Calculated properties

When Co4PtNi [P6/mmm, #191] is calculated with PET-OMat-S (machine-learned potential), the E_form is 0.01 eV atom⁻¹.